r2SCAN+rVV10 predicts that orthorhombic HORb [Amm2, orthorhombic] has a calculated least direct gap of 3.99 eV.
PBE0 gives orthorhombic F$_{5}$RbSi [Pna2$_{1}$, orthorhombic] a calculated least direct gap of 10.18 eV, a density of 3.23 g/cm³ and an energy above competing phases of 21 meV/atom.
HSE06+D3 gives hexagonal AsHg$_{3}$ITe$_{4}$ [P6$_{3}$mc, hexagonal] a calculated least direct gap of 1.85 eV, a density of 7.76 g/cm³ and an energy above competing phases of 1 meV/atom.
r2SCAN gives rhombohedral MoO$_{6}$W [R3, rhombohedral] a calculated least direct gap of 2.67 eV.
HSE06 gives trigonal ILi [P3m1, trigonal] a calculated least direct gap of 4.24 eV, a density of 3.41 g/cm³ and an energy above competing phases of 99 meV/atom. When ILi (Fm-3m) is measured, the density is 4.08 g/cm³ (theoretical density). When ILi (NaCl structure, Fm-3m) is measured, the band gap is 6.1 eV.
HSE06 predicts that monoclinic BeN$_{3}$PZn [Cc, monoclinic] has a calculated least direct gap of 6.36 eV.
r2SCAN+rVV10 predicts that hexagonal CdCl$_{4}$N$_{2}$Zr$_{2}$ [P6$_{3}$mc, hexagonal] has a calculated least direct gap of 2.35 eV.
HSE06 gives Si3H3OBr7·H2O [P1] a calculated least direct gap of 5.31 eV.
HSE06 gives cubic Ca$_{3}$Pb$_{2}$Sr [Pn$\bar{3}$m, cubic] a calculated least direct gap of 0.96 eV.
HSE06 predicts that monoclinic B$_{2}$ClLaO$_{4}$ [C2, monoclinic] has a calculated least direct gap of 6.63 eV.
HSE06 predicts that trigonal LaO$_{6}$SbTi [P312, trigonal] has a calculated least direct gap of 4.88 eV, a density of 5.51 g/cm³ and an energy above competing phases of -13 meV/atom.
HSEsol gives hexagonal AsCa [P$\bar{6}$2m, hexagonal] a calculated least direct gap of 1.51 eV, a density of 3.70 g/cm³ and an energy above competing phases of -40 meV/atom.
r2SCAN+U gives Cs2Co2O5 [Cmcm] a calculated least direct gap of 1.68 eV.
HSE06 predicts that cubic Nb$_{3}$Sb$_{2}$Te$_{5}$ [I$\bar{4}$3m, cubic] has a calculated least direct gap of 1.50 eV and a calculated band gap with spin-orbit coupling of 1.17 eV.
HSE06 predicts that tetragonal Ag$_{2}$GaInS$_{4}$ [I$\bar{4}$, tetragonal] has a calculated least direct gap of 1.86 eV.
r2SCAN+U+rVV10 gives triclinic CoI$_{11}$Y$_{6}$ [P$\bar{1}$, triclinic] a calculated least direct gap of 0.42 eV.